Relaxed structures from a DFT study of the Sb vacancy at the Al core of the 30° Shockley partial in AlSb (F-43m)

They can include metastable forms and reference structures, such as a clean host or a free molecule. Learned potentials proposed many of the starting structures, and made any amorphous part.

The defect in the dipole's cell (Al288Sb287, charge +2, net moment 1 μB), relaxed in r2SCAN:
575
Lattice="23.3494 -21.4254 1.0394 22.1577 21.4254 -0.9375 0 0 17.4789" pbc="T T T"
Sb 13.604 10.258 -0.409
Al 31.307 11.113 -0.312
Al 16.125 11.199 -0.31
Sb 16.126 13.91 -0.34
Sb 18.729 6.708 -0.216
Sb 26.324 6.675 -0.152
Al 21.26 7.585 -0.171
Al 28.837 7.561 -0.198
Sb 28.794 10.229 -0.227
Sb 21.22 10.261 -0.207
Al 23.749 11.136 -0.19
Sb 23.739 13.812 -0.172
Al 26.262 14.691 -0.19
Al 18.679 14.755 -0.214
Sb 18.713 17.441 -0.155
Sb 23.892 3.12 -0.061
Al 18.808 4.033 -0.128
Al 26.406 4.003 -0.069
Sb 26.279 17.366 -0.121
Al 21.274 18.304 -0.096
Sb 14.12 -0.479 0.141
Sb 21.529 -0.428 0.082
Sb 29.198 -0.444 0.144
Al 16.579 0.469 0.059
Al 24.052 0.451 0.084
Al 21.656 -3.1 0.197
Al 31.732 0.448 0.165
Al 14.137 -3.16 0.3
Al 29.274 -3.118 0.293
Sb 31.882 -7.583 0.425
Sb 34.373 -3.98 0.434
Al 11.679 -6.86 0.499
Al 34.415 -6.682 0.523
Sb 11.705 -4.23 0.504
Sb 9.138 -7.652 0.643
Al 6.63 -3.158 0.76
Al 36.797 -2.836 0.756
Sb 6.675 -0.463 0.915
Al 4.223 0.485 1.015
Sb 44.782 -0.436 1.104
Al 42.267 0.481 1.135
Al 35.967 0.179 1.238
Sb 4.605 3.139 1.305
Al 7.176 4.006 1.387
Sb 7.236 6.686 1.492
Al 37.583 4.267 1.636
Sb 37.615 6.889 1.671
Al 9.788 7.541 1.701
Sb 35.276 2.949 1.782
Sb 12.443 3.078 1.826
Al 12.337 11.163 1.756
Sb 14.912 6.692 1.866
Al 17.44 7.605 1.945
Al 32.609 7.603 1.869
Sb 17.409 10.294 1.888
Sb 32.581 10.264 1.865
Sb 10.423 -0.664 1.989
Al 14.973 4.013 1.957
Al 30.183 4.01 2.05
Sb 22.532 6.69 2.026
Sb 30.111 6.682 1.983
Al 25.055 7.567 2.028
Sb 25.01 10.24 1.996
Al 27.531 11.117 1.964
Al 19.947 11.163 1.965
Sb 19.946 13.845 1.971
Sb 27.513 13.788 1.981
Al 22.483 14.716 2.014
Sb 20.09 3.135 2.082
Sb 27.684 3.111 2.124
Al 22.614 4.017 2.109
Sb 22.522 17.394 2.082
Al 25.055 18.286 2.084
Al 22.938 -17.368 2.342
Sb 17.751 -0.431 2.303
Sb 25.353 -0.442 2.279
Sb 33.254 -0.416 2.274
Al 27.872 0.443 2.282
Al 12.814 0.451 2.256
Al 20.263 0.467 2.264
Sb 20.418 -18.279 2.388
Sb 22.997 -14.693 2.436
Al 25.527 -13.81 2.448
Sb 22.937 -3.99 2.391
Al 17.88 -3.103 2.41
Al 25.461 -3.113 2.407
Al 17.995 -13.744 2.507
Sb 17.985 -11.084 2.534
Sb 25.548 -11.131 2.484
Al 28.081 -10.253 2.534
Al 20.505 -10.21 2.485
Sb 28.075 -7.57 2.51
Sb 20.475 -7.541 2.47
Al 22.997 -6.662 2.457
Sb 15.377 -4.013 2.501
Sb 30.571 -4.002 2.507
Al 15.418 -6.686 2.552
Al 30.61 -6.688 2.592
Al 10.388 -3.279 2.614
Al 33.095 -3.081 2.576
Sb 33.159 -11.185 2.69
Al 12.934 -10.266 2.682
Sb 12.917 -7.606 2.712
Sb 35.695 -7.559 2.736
Al 7.872 -6.77 2.842
Al 38.209 -6.604 2.865
Sb 7.875 -4.102 2.896
Sb 38.224 -3.871 2.862
Al 38.419 0.699 2.938
Al 8.138 0.453 2.991
Al 40.803 -3.062 3.065
Sb 3.031 -0.455 3.198
Al 0.536 0.475 3.229
Sb 40.906 -0.371 3.263
Sb 8.497 3.077 3.558
Sb 38.817 3.248 3.732
Al 11.077 3.908 3.943
Sb 11.073 6.613 3.916
Al 36.361 7.663 3.887
Al 33.951 3.964 3.953
Sb 33.899 6.653 3.993
Al 13.608 7.554 4.027
Sb 13.605 10.252 3.962
Sb 16.134 13.886 4.029
Sb 18.721 6.705 4.149
Sb 28.8 10.238 4.144
Al 31.316 11.125 4.065
Al 16.13 11.184 4.056
Sb 16.264 3.126 4.185
Sb 31.462 3.098 4.227
Al 18.798 4.026 4.243
Sb 26.329 6.681 4.217
Al 21.254 7.585 4.198
Al 28.843 7.567 4.167
Sb 21.217 10.264 4.157
Al 23.747 11.14 4.179
Sb 23.744 13.82 4.194
Al 18.681 14.744 4.151
Al 26.272 14.7 4.178
Sb 18.721 17.429 4.205
Sb 26.313 17.381 4.245
Sb 23.898 3.125 4.307
Al 26.412 4.009 4.295
Al 21.269 18.304 4.273
Sb 21.564 -0.43 4.445
Al 31.748 0.441 4.388
Al 24.075 0.456 4.446
Sb 24.166 -18.281 4.517
Al 26.705 -17.383 4.538
Sb 29.206 -0.458 4.461
Al 16.42 0.462 4.455
Al 19.182 -17.328 4.572
Sb 26.779 -14.707 4.635
Al 21.75 -13.783 4.628
Sb 24.264 -7.556 4.649
Sb 19.153 -3.996 4.593
Sb 26.743 -4.005 4.612
Al 21.665 -3.102 4.566
Sb 13.885 -0.458 4.566
Sb 19.228 -14.662 4.67
Al 29.319 -13.83 4.707
Sb 21.758 -11.11 4.666
Sb 29.352 -11.147 4.731
Al 16.719 -10.228 4.735
Al 24.284 -10.232 4.665
Sb 16.695 -7.562 4.722
Al 19.209 -6.667 4.657
Al 26.794 -6.683 4.681
Al 14.093 -3.128 4.676
Al 29.274 -3.13 4.662
Sb 14.203 -11.118 4.845
Sb 31.9 -7.574 4.798
Sb 34.451 -3.946 4.798
Al 31.891 -10.269 4.851
Al 11.618 -6.684 4.881
Al 34.43 -6.65 4.898
Sb 11.582 -3.988 4.89
Sb 9.129 -7.63 5.02
Al 6.69 -3.166 5.125
Al 37.012 -3.088 5.108
Sb 6.938 -0.48 5.229
Sb 37.335 -0.39 5.23
Al 4.404 0.453 5.349
Sb 44.741 -0.436 5.47
Al 42.242 0.501 5.491
Sb 4.63 3.123 5.667
Al 7.19 3.995 5.739
Sb 7.243 6.678 5.85
Al 37.643 4.153 5.969
Sb 37.633 6.8 6.038
Al 35.143 0.696 6.136
Al 9.79 7.537 6.064
Al 12.334 11.158 6.125
Sb 12.401 3.051 6.22
Sb 35.139 3.295 6.25
Sb 14.899 6.671 6.24
Al 32.634 7.527 6.218
Sb 32.592 10.208 6.217
Al 14.95 3.987 6.336
Sb 30.117 6.668 6.343
Al 17.432 7.587 6.315
Sb 17.407 10.275 6.257
Al 27.527 11.112 6.335
Al 19.944 11.155 6.334
Sb 19.946 13.838 6.34
Sb 20.095 3.14 6.449
Al 30.189 4 6.415
Sb 22.531 6.693 6.395
Al 25.055 7.567 6.398
Sb 25.005 10.24 6.366
Sb 27.502 13.783 6.357
Al 22.482 14.716 6.381
Sb 22.524 17.396 6.447
Al 25.057 18.291 6.443
Sb 27.689 3.103 6.484
Al 22.619 4.019 6.477
Sb 17.777 -0.437 6.609
Sb 25.36 -0.444 6.642
Al 27.885 0.438 6.632
Al 20.282 0.469 6.603
Sb 20.385 -18.266 6.736
Al 22.914 -17.37 6.707
Sb 32.883 -0.473 6.715
Sb 22.988 -14.696 6.803
Al 25.517 -13.808 6.818
Sb 20.47 -7.548 6.845
Al 22.992 -6.668 6.828
Sb 15.378 -4.022 6.843
Sb 22.932 -3.994 6.764
Al 17.88 -3.108 6.766
Al 25.454 -3.117 6.775
Al 12.663 0.433 6.808
Al 17.992 -13.762 6.874
Sb 17.981 -11.098 6.91
Sb 25.543 -11.132 6.853
Al 28.077 -10.258 6.906
Al 20.5 -10.219 6.857
Sb 28.07 -7.577 6.88
Al 15.421 -6.694 6.909
Sb 30.577 -4.016 6.876
Al 12.927 -10.272 7.029
Sb 12.916 -7.614 7.013
Al 30.604 -6.7 6.961
Al 33.124 -3.15 6.952
Sb 33.159 -11.191 7.057
Sb 35.698 -7.569 7.108
Al 7.862 -6.779 7.227
Al 10.359 -3.278 7.193
Al 38.235 -6.681 7.269
Sb 7.848 -4.115 7.306
Sb 38.286 -3.991 7.302
Al 40.842 -3.114 7.455
Sb 3.061 -0.447 7.498
Al 7.975 0.477 7.549
Al 0.556 0.474 7.556
Al 38.568 0.55 7.552
Sb 41.031 -0.433 7.678
Sb 10.354 -0.659 7.804
Sb 8.454 3.104 7.95
Sb 38.814 3.172 8.111
Al 11.05 3.92 8.325
Sb 11.06 6.618 8.289
Al 36.374 7.645 8.253
Sb 13.602 10.243 8.331
Sb 33.884 6.703 8.43
Al 13.6 7.55 8.397
Al 16.137 11.148 8.439
Al 31.316 11.085 8.418
Sb 16.154 13.834 8.426
Al 33.89 4.037 8.521
Sb 18.724 6.716 8.524
Al 28.847 7.548 8.539
Sb 28.797 10.218 8.509
Sb 21.211 10.268 8.533
Al 18.692 14.72 8.533
Sb 16.285 3.126 8.552
Sb 31.416 3.123 8.632
Al 18.807 4.038 8.612
Sb 26.33 6.668 8.584
Al 21.257 7.59 8.569
Al 23.742 11.141 8.551
Sb 23.727 13.819 8.57
Al 26.252 14.694 8.551
Sb 18.745 17.401 8.602
Sb 26.264 17.371 8.623
Sb 23.9 3.118 8.676
Al 26.417 3.996 8.667
Al 21.29 18.297 8.655
Sb 21.543 -0.427 8.819
Al 24.072 0.449 8.818
Al 16.578 0.469 8.799
Sb 24.16 -18.283 8.875
Al 19.168 -17.354 8.945
Al 26.704 -17.391 8.894
Al 21.655 -3.101 8.936
Sb 14.117 -0.479 8.882
Sb 29.123 -0.466 8.861
Al 31.607 0.475 8.879
Sb 19.221 -14.685 9.04
Sb 26.778 -14.714 8.995
Al 21.742 -13.798 8.999
Sb 21.753 -11.124 9.035
Al 24.277 -10.242 9.036
Sb 24.258 -7.567 9.018
Al 19.198 -6.664 9.028
Al 26.784 -6.692 9.048
Sb 19.139 -3.991 8.964
Sb 26.733 -4.015 8.976
Al 14.135 -3.161 9.041
Al 29.26 -3.141 9.026
Al 29.322 -13.845 9.07
Sb 29.35 -11.159 9.098
Al 16.71 -10.228 9.105
Sb 16.681 -7.559 9.095
Sb 14.193 -11.116 9.21
Al 31.889 -10.279 9.219
Sb 31.897 -7.583 9.167
Al 11.676 -6.862 9.246
Sb 11.702 -4.232 9.248
Sb 34.459 -3.948 9.192
Al 34.428 -6.655 9.266
Sb 9.14 -7.673 9.378
Al 6.618 -3.158 9.502
Al 37.037 -3.099 9.491
Sb 6.653 -0.462 9.661
Sb 37.312 -0.425 9.692
Al 4.194 0.481 9.765
Sb 44.825 -0.444 9.851
Al 42.328 0.48 9.894
Sb 4.591 3.133 10.047
Al 7.165 3.999 10.128
Sb 7.228 6.679 10.233
Al 37.616 4.089 10.364
Sb 37.636 6.747 10.401
Al 9.781 7.531 10.441
Al 12.328 11.148 10.493
Sb 12.441 3.077 10.566
Sb 14.911 6.689 10.607
Al 32.617 7.582 10.627
Sb 32.585 10.247 10.605
Sb 10.415 -0.662 10.729
Sb 35.164 3.121 10.684
Al 14.971 4.011 10.697
Sb 30.113 6.677 10.731
Al 17.44 7.6 10.696
Sb 25.009 10.237 10.732
Sb 17.408 10.286 10.655
Al 27.531 11.111 10.7
Al 19.945 11.161 10.717
Sb 19.941 13.843 10.738
Sb 27.51 13.784 10.716
Sb 20.094 3.137 10.82
Al 22.62 4.015 10.847
Al 30.174 4.008 10.83
Sb 22.533 6.689 10.763
Al 25.058 7.563 10.765
Al 22.477 14.718 10.767
Sb 22.51 17.398 10.849
Al 25.045 18.287 10.837
Sb 27.679 3.103 10.872
Sb 17.757 -0.431 11.04
Sb 25.357 -0.446 11.027
Al 12.809 0.45 10.996
Al 20.271 0.468 11.001
Sb 20.392 -18.276 11.11
Al 22.918 -17.379 11.077
Sb 22.933 -3.997 11.129
Al 17.881 -3.104 11.15
Al 25.455 -3.12 11.145
Sb 32.865 -0.473 11.079
Al 27.878 0.437 11.051
Sb 22.989 -14.704 11.172
Al 17.985 -13.781 11.241
Al 25.518 -13.821 11.185
Sb 25.538 -11.144 11.222
Al 20.496 -10.227 11.223
Sb 20.47 -7.556 11.208
Sb 28.055 -7.59 11.246
Al 22.99 -6.671 11.195
Sb 15.377 -4.016 11.24
Sb 30.539 -4.036 11.238
Al 35.318 0.484 11.205
Sb 17.978 -11.114 11.273
Al 28.069 -10.269 11.271
Al 15.418 -6.689 11.292
Al 30.585 -6.716 11.323
Al 33.061 -3.142 11.311
Sb 33.151 -11.199 11.43
Al 12.938 -10.28 11.431
Al 10.382 -3.277 11.353
Sb 12.919 -7.617 11.455
Sb 35.689 -7.583 11.477
Al 7.87 -6.777 11.573
Al 38.233 -6.711 11.644
Sb 7.872 -4.107 11.63
Sb 38.285 -4.034 11.672
Al 8.129 0.454 11.73
Al 40.837 -3.138 11.839
Sb 3.001 -0.453 11.963
Al 0.493 0.466 12.019
Al 38.644 0.488 11.96
Sb 41.09 -0.465 12.072
Sb 8.493 3.076 12.298
Sb 38.841 3.134 12.498
Al 36.389 7.606 12.617
Al 11.074 3.906 12.683
Sb 11.07 6.61 12.656
Sb 13.602 10.247 12.703
Sb 33.886 6.71 12.802
Al 13.606 7.55 12.768
Al 31.314 11.127 12.798
Al 16.125 11.179 12.831
Sb 16.125 13.881 12.837
Sb 16.266 3.125 12.923
Al 33.917 4.047 12.853
Sb 18.723 6.702 12.896
Al 21.256 7.582 12.939
Al 28.843 7.566 12.915
Sb 28.8 10.237 12.881
Sb 21.219 10.261 12.903
Al 23.75 11.137 12.918
Sb 23.747 13.816 12.936
Al 18.672 14.739 12.925
Al 26.274 14.698 12.916
Sb 23.9 3.122 13.05
Sb 31.447 3.109 13.016
Al 18.8 4.023 12.984
Al 26.414 4.005 13.048
Sb 26.33 6.677 12.957
Sb 18.697 17.425 13.02
Sb 26.316 17.379 12.986
Al 21.249 18.305 13.047
Sb 21.568 -0.432 13.186
Al 16.422 0.462 13.191
Al 24.081 0.453 13.195
Sb 24.143 -18.288 13.261
Al 19.171 -17.352 13.318
Al 26.688 -17.394 13.28
Sb 19.154 -3.999 13.331
Sb 26.735 -4.009 13.349
Al 21.666 -3.105 13.306
Sb 13.886 -0.458 13.302
Sb 29.18 -0.452 13.271
Al 31.707 0.455 13.297
Sb 19.227 -14.682 13.409
Sb 26.767 -14.718 13.375
Al 21.746 -13.795 13.367
Al 29.307 -13.843 13.447
Sb 21.753 -11.121 13.405
Al 24.278 -10.239 13.404
Sb 24.258 -7.562 13.388
Al 19.209 -6.671 13.395
Al 26.787 -6.687 13.419
Al 14.094 -3.127 13.413
Al 29.262 -3.128 13.401
Sb 29.335 -11.163 13.47
Al 16.721 -10.237 13.47
Sb 16.696 -7.569 13.46
Sb 31.864 -7.606 13.533
Sb 34.359 -4.012 13.539
Sb 36.649 -0.391 13.485
Sb 14.219 -11.162 13.576
Al 31.873 -10.293 13.59
Al 11.617 -6.681 13.614
Al 34.386 -6.694 13.627
Sb 11.582 -3.986 13.625
Al 36.869 -3.066 13.712
Sb 9.129 -7.628 13.752
Al 6.692 -3.168 13.863
Sb 6.937 -0.481 13.97
Al 4.402 0.451 14.095
Sb 44.68 -0.434 14.292
Al 42.16 0.508 14.361
Sb 4.628 3.122 14.406
Al 7.189 3.995 14.478
Sb 7.242 6.678 14.59
Al 37.632 4.095 14.73
Sb 37.657 6.758 14.783
Al 9.791 7.539 14.804
Al 12.336 11.163 14.862
Sb 12.403 3.052 14.958
Sb 35.178 3.185 15.041
Sb 14.9 6.673 14.981
Al 32.612 7.587 14.988
Sb 17.411 10.274 15.016
Sb 32.582 10.253 14.968
Al 14.951 3.988 15.075
Sb 22.533 6.689 15.134
Sb 30.111 6.677 15.098
Al 17.433 7.586 15.064
Al 25.055 7.565 15.136
Sb 25.009 10.238 15.104
Al 27.529 11.113 15.073
Al 19.948 11.153 15.082
Sb 19.952 13.835 15.097
Sb 27.507 13.783 15.093
Al 22.488 14.712 15.125
Sb 20.094 3.135 15.189
Sb 27.688 3.108 15.244
Al 22.617 4.016 15.216
Al 30.191 4.006 15.197
Sb 22.531 17.39 15.196
Al 25.063 18.289 15.186
Sb 17.776 -0.437 15.345
Al 20.28 0.466 15.34
Sb 25.354 -0.442 15.405
Al 27.877 0.442 15.422
Sb 20.373 -18.261 15.5
Al 22.91 -17.374 15.46
Sb 22.984 -14.698 15.547
Sb 22.935 -3.993 15.505
Al 17.881 -3.108 15.503
Al 25.458 -3.115 15.519
Sb 33.103 -0.394 15.523
Al 12.669 0.434 15.546
Al 17.999 -13.767 15.611
Al 25.514 -13.809 15.559
Sb 17.984 -11.102 15.648
Sb 25.541 -11.131 15.592
Al 28.074 -10.255 15.644
Al 20.502 -10.22 15.596
Sb 28.068 -7.572 15.619
Sb 20.472 -7.549 15.585
Al 15.423 -6.692 15.643
Al 22.994 -6.667 15.569
Sb 15.379 -4.021 15.579
Sb 30.565 -3.998 15.611
Al 12.932 -10.271 15.746
Sb 12.919 -7.613 15.74
Al 30.6 -6.687 15.695
Al 33.092 -3.082 15.689
Sb 33.158 -11.189 15.797
Sb 35.684 -7.561 15.838
Al 35.653 0.64 15.764
Al 10.364 -3.276 15.929
Al 7.865 -6.777 15.961
Al 38.173 -6.545 16.011
Sb 7.854 -4.114 16.041
Sb 38.128 -3.782 16.038
Al 40.733 -3.05 16.222
Sb 3.065 -0.45 16.247
Al 0.562 0.472 16.317
Al 7.987 0.48 16.282
Sb 10.363 -0.659 16.541
Sb 40.705 -0.358 16.519
Sb 8.46 3.108 16.686
Sb 38.829 3.304 16.963
Sb 11.065 6.625 17.028
Al 36.368 7.678 16.961
Al 11.055 3.925 17.064
Al 13.604 7.559 17.136
Al 33.957 4.075 17.227
Sb 33.886 6.737 17.166
Sb 16.285 3.126 17.291
Al 38.293 0.721 17.395
Sb 31.479 3.115 17.377
Sb 24.17 -18.283 17.62
Al 26.71 -17.387 17.634
Al 19.211 -17.323 17.725
Sb 26.779 -14.711 17.735
Al 21.753 -13.782 17.743
Sb 19.14 -3.988 17.703
Sb 26.746 -4.002 17.72
Sb 19.23 -14.656 17.788
Al 29.323 -13.843 17.81
Sb 29.348 -11.156 17.837
Sb 21.76 -11.11 17.777
Al 16.714 -10.217 17.839
Al 24.285 -10.231 17.777
Sb 24.267 -7.556 17.759
Sb 16.683 -7.55 17.832
Al 19.2 -6.66 17.766
Al 26.795 -6.679 17.791
Sb 14.193 -11.089 17.933
Al 31.886 -10.279 17.958
